Calculations on the gas-phase ligand exchange Ta((CH3)3CN)(N(CH3)2)3 + SiH2I2 → Ta((CH3)3CN)(N(CH3)2)2I + SiH2IN(CH3)2 with r2SCAN-D4//ωB97X-D3(BJ) (remark: not checked against measurements; a far lower saddle may exist) yield a ΔHTS (298 K, singlet, step 2 of 2, vs. separated reactants) of -14.2 kJ/mol.

With PBE0-D3(BJ)//ωB97X-D3(BJ) (ωB97X-V for some structures), we obtain for the gas-phase silylation Ni(dmap)2 + SiH2Cl2 → Ni(SiHCl2)(dmap) + Hdmap (Hdmap: 1-dimethylamino-2-propanol, dmap: 1-dimethylamino-2-propoxide) (remark: not checked against measurements) a ΔHTS (T = 298 K, triplet, step 1/2, rel. to separated reactants) of 27.0 kJ/mol.

With PW6B95-D3(BJ)//ωB97X-D3(BJ), we obtain for the vapor-phase ligand metathesis of NbBr₅ with BCl₃ giving NbBr₄Cl and BBrCl₂ (remark: not checked against measurements) a ΔHTS (298 K, singlet, step 1 of 2, vs. separated reactants) of 1.6 kJ/mol.

With ωB97M-V//ωB97X-D3(BJ) (ωB97X-V for some structures), we obtain for the gas-phase ligand exchange MoBr4 + Al(CH3)3 → Mo(CH3)Br3 + Al(CH3)2Br (remark: not checked against measurements; one step's saddle wasn't found in DFT) a ΔHTS (T = 298 K, triplet, step 2/2, rel. to separated reactants) of -75.5 kJ/mol.

Calculations on the gas-phase ligand exchange WBr5 + Al(CH3)3 → W(CH3)Br4 + Al(CH3)2Br with r2SCAN-D4//ωB97X-D3(BJ) (ωB97X-V for some structures) (remark: not checked against measurements; part of the path wasn't followed, so the barrier may be higher; strong spin-orbit coupling is left out) yield a transition-state enthalpy at 298 K (relative to the separated reactants, doublet path) of -36.5 kJ/mol.

Calculations on the gas-phase ligand exchange Mo(N(CH₃)₂)4 + AlH₃ → MoH(N(CH₃)₂)3 + AlH₂(N(CH₃)₂) with r2SCAN-D4//ωB97X-D3(BJ) (remark: not checked against measurements) yield a ΔHTS (298 K, singlet, step 2 of 2, vs. separated reactants) of -124.3 kJ/mol.

Calculations on the vapor-phase ligand metathesis of TiBr₄ with TiCl₄ giving TiBr₃Cl and TiBrCl₃ with PBE0-D3(BJ)//ωB97X-D3(BJ) (remark: not checked against measurements) yield a ΔHTS (298 K, singlet, step 2 of 2, vs. separated reactants) of 10.1 kJ/mol.

Calculations on the gas-phase silylation Rh(EtCp)(cod) + SiH4 → Rh(SiH3)(cod) + EtCpH (EtCpH: 1-ethylcyclopentadiene, cod: 1,5-cyclooctadiene) with PW6B95-D3(BJ)//ωB97X-D3(BJ) (remark: not checked against measurements; part of the path wasn't followed, so the barrier may be higher; a lower saddle may exist) yield a ΔHTS (298 K, singlet, step 1 of 2, vs. separated reactants) of 120.1 kJ/mol.

With PW6B95-D3(BJ)//ωB97X-D3(BJ), we obtain for the gas-phase ligand exchange Ru(EtCp)(dmpd) + AlCl3 → Ru(EtCp)Cl + Al(dmpd)Cl2 (dmpd: 2,4-dimethylpentadienyl) (remark: not checked against measurements) a ΔHTS (298 K, singlet, step 1 of 2, vs. separated reactants) of -44.0 kJ/mol.

With ωB97M-V//ωB97X-D3(BJ), we obtain for the gas-phase ligand exchange Sc(Me-amd)3 + BH3 → ScH(Me-amd)2 + BH2N(C(CH3)(NCH3))(CH3) (Me-amd: N,N'-dimethylacetamidinate) (remark: not checked against measurements; a lower saddle may exist) a ΔHTS (298 K, singlet, step 2 of 2, vs. separated reactants) of -6.4 kJ/mol.

Calculations on the gas-phase reaction Ru(C2H5)Cp(CO)2 + Si(OH)(OSiH3)3 → Ru(OSi(OSiH3)3)Cp(CO)2 + C2H6 (second reactant: a molecular model of a lone silanol; surface modeled: silica) with PW6B95-D3(BJ)//ωB97X-D3(BJ) (remark: not checked against measurements; a lower saddle may exist) yield a ΔHTS (298 K, singlet, step 2 of 2, vs. separated reactants) of 113.8 kJ/mol.

With ωB97M-V//ωB97X-D3(BJ), we obtain for the gas-phase reaction Al(CH3)3 + Si(OH)3(Si(OH)3) → Al(Si(OH)3)(CH3)2 + Si(OH)3(CH3) (second reactant: a molecular model of an oxygen vacancy, which is an Si-Si bond; surface modeled: silica) (remark: not checked against measurements; another of the model's groups binds in the highest saddle, which may lie too low) a ΔHTS (298 K, singlet, step 2 of 2, vs. separated reactants) of -41.7 kJ/mol.

With PBE0-D3(BJ)//ωB97X-D3(BJ), we obtain for the gas-phase reaction Co(acac)2 + BCl₃ → Co(acac)Cl + BCl₂OC(CH₃)(CHC(CH₃)(O)) (acac: acetylacetonate) (remark: not checked against measurements) a transition-state enthalpy at 298 K relative to the separated reactants, quartet path, step 2 of 2 of -28.9 kJ/mol.

With r2SCAN-D4//ωB97X-D3(BJ), we obtain for the gas-phase insertion Ru(CH3)Cp(CO)2 + SiF2 → Ru(SiF2CH3)Cp(CO)2 (remark: the same calculation in ωB97M-V missed its lab check on activation energies; one step's saddle wasn't found in DFT) a ΔHTS (298 K, singlet, step 1 of 2, vs. separated reactants) of 51.6 kJ/mol.

Calculations on MoO(NH₂)₂Cl₂ + NH₃ → MoO(NH₂)₃Cl + HCl (gas-phase protonolysis) with r2SCAN-D4//ωB97X-D3(BJ) (remark: the same calculation in ωB97M-V missed its lab check on activation energies; a lower saddle may exist) yield a ΔHTS (298 K, singlet, step 2 of 2, vs. separated reactants) of 23.7 kJ/mol.

Calculations on the vapor-phase ligand metathesis of SnCl₂ with BBr₃ giving SnBrCl and BBr₂Cl with r2SCAN-D4//ωB97X-D3(BJ) (remark: not checked against measurements) yield a ΔHTS (298 K, singlet, step 2 of 2, vs. separated reactants) of -29.3 kJ/mol.

With PBE0-D3(BJ)//ωB97X-D3(BJ) (ωB97X-V for some structures), we obtain for the gas-phase oxidative-addition pathway from Ru(C₆H₆) + CH₄ to RuH(C₆H₆)(CH₃) (remark: the same calculation in ωB97M-V missed its lab check on activation energies; spin-contaminated; a lower saddle may exist; a far lower saddle may exist) a ΔHTS (298 K, singlet, step 1 of 2, vs. separated reactants) of 6.9 kJ/mol.

With PBE0-D3(BJ)//ωB97X-D3(BJ), we obtain for the vapor-phase ligand metathesis of IrHF₅ with AlH₃ giving IrH₂F₄ and AlH₂F (remark: not checked against measurements; strong spin-orbit coupling is left out) a transition-state enthalpy at 298 K relative to the separated reactants, quartet path, step 1 of 2 of -271.7 kJ/mol.

Calculations on RhH(acac)(SH) formation from Rh(acac) and H₂S via gas-phase oxidative addition (acac: acetylacetonate) with PBE0-D3(BJ)//ωB97X-D3(BJ) (remark: the same calculation in ωB97M-V missed its lab check on activation energies; a ground state's spin is unsure; part of the path wasn't followed, so the barrier may be higher) yield an enthalpy of activation at 298 K from the separated reactants, triplet pathway of -85.9 kJ/mol.

Calculations on the gas-phase ligand exchange Co(Me-amd)2 + SiH2Cl2 → Co(Me-amd)Cl + SiH2ClN(C(CH3)(NCH3))(CH3) (Me-amd: N,N'-dimethylacetamidinate) with PW6B95-D3(BJ)//ωB97X-D3(BJ) (remark: not checked against measurements; DFT didn't confirm the whole path) yield a transition-state enthalpy at 298 K relative to the separated reactants, quartet path, step 2 of 2 of -33.1 kJ/mol.

Calculations on the gas-phase silylation Cu(dmap)2 + SiHCl3 → Cu(SiCl3)(dmap) + Hdmap (Hdmap: 1-dimethylamino-2-propanol, dmap: 1-dimethylamino-2-propoxide) with ωB97M-V//ωB97X-D3(BJ) (remark: not checked against measurements) yield a ΔH≠ at T = 298 K, doublet spin surface, step 2 of 2, relative to separated reactants of 21.6 kJ/mol.

With ωB97M-V//ωB97X-D3(BJ), we obtain for the gas-phase ligand exchange CoCp2 + Al(CH3)3 → Co(CH3)Cp + Al(CH3)2Cp (remark: not checked against measurements; spin-contaminated) a ΔH≠ at T = 298 K, doublet spin surface, step 1 of 2, relative to separated reactants of 63.9 kJ/mol.

Calculations on the gas-phase protolysis Co(EtCp)2 + HI → Co(EtCp)I + EtCpH (EtCpH: 1-ethylcyclopentadiene) with r2SCAN-D4//ωB97X-D3(BJ) (remark: the same calculation in ωB97M-V missed its lab check on activation energies) yield a ΔH≠ at T = 298 K, doublet spin surface, step 2 of 2, relative to separated reactants of 14.4 kJ/mol.

Calculations on the gas-phase ligand exchange Ir(acac)(cod) + BCl3 → Ir(cod)Cl + BCl2OC(CH3)(CHC(CH3)(O)) (acac: acetylacetonate, cod: 1,5-cyclooctadiene) with PW6B95-D3(BJ)//ωB97X-D3(BJ) (remark: not checked against measurements) yield a ΔHTS (298 K, singlet, step 2 of 2, vs. separated reactants) of -31.6 kJ/mol.

With PBE0-D3(BJ)//ωB97X-D3(BJ), we obtain for the gas-phase ligand exchange Rh(hfac)(CO)2 + AlCl3 → RhCl(CO)2 + Al(hfac)Cl2 (hfac: hexafluoroacetylacetonate) (remark: not checked against measurements) a ΔHTS (298 K, singlet, step 1 of 2, vs. separated reactants) of -71.9 kJ/mol.

With PBE0-D3(BJ)//ωB97X-D3(BJ), we obtain for the gas-phase oxidative addition IrCp + CH4 → IrH(CH3)Cp (remark: the same calculation in ωB97M-V missed its lab check on activation energies; DFT didn't confirm the whole path; strong spin-orbit coupling is left out) a ΔHTS (298 K, singlet, step 2 of 2, vs. separated reactants) of -45.7 kJ/mol.

Calculations on the gas-phase ligand exchange Ir(Me-amd)(CO)2 + Zn(C2H5)2 → Ir(C2H5)(CO)2 + Zn(Me-amd)(C2H5) (Me-amd: N,N'-dimethylacetamidinate) with PBE0-D3(BJ)//ωB97X-D3(BJ) (remark: not checked against measurements; DFT didn't confirm the whole path; the saddle lies below the separated products; part of the path wasn't followed, so the barrier may be higher) yield a H(TS) − ΣH(isolated reactants) at 298 K for the singlet path of 1.4 kJ/mol.

With PW6B95-D3(BJ)//ωB97X-D3(BJ), we obtain for the gas-phase ligand exchange SnCl2 + SiF4 → SnClF + SiClF3 (remark: not checked against measurements) a ΔHTS (298 K, singlet, step 2 of 2, vs. separated reactants) of 60.8 kJ/mol.

Calculations on the gas-phase ligand exchange Rh(EtCp)(chd) + AlCl3 → Rh(chd)Cl + Al(EtCp)Cl2 (chd: 1,3-cyclohexadiene) with r2SCAN-D4//ωB97X-D3(BJ) (remark: not checked against measurements) yield a ΔHTS (298 K, singlet, step 1 of 2, vs. separated reactants) of -25.9 kJ/mol.

With PBE0-D3(BJ)//ωB97X-D3(BJ), we obtain for the vapor-phase ligand metathesis of HfCl₄ with SiF₄ giving HfCl₃F and SiClF₃ (remark: not checked against measurements; part of the path wasn't followed, so the barrier may be higher) a H(TS) − ΣH(isolated reactants) at 298 K for the singlet path of 65.3 kJ/mol.

With ωB97M-V//ωB97X-D3(BJ), we obtain for the gas-phase ligand exchange Rh(C2H4)2(acac) + AlCl3 → Rh(C2H4)2Cl + Al(acac)Cl2 (acac: acetylacetonate) (remark: not checked against measurements) a ΔHTS (298 K, singlet, step 1 of 2, vs. separated reactants) of -36.6 kJ/mol.

With ωB97M-V//ωB97X-D3(BJ), we obtain for the gas-phase oxidative addition Ir(Me-amd)(CO) + CH4 → IrH(Me-amd)(CH3)(CO) (Me-amd: N,N'-dimethylacetamidinate) (remark: this method missed its lab check on activation energies) a ΔHTS (298 K, singlet, step 2 of 2, vs. separated reactants) of -67.2 kJ/mol.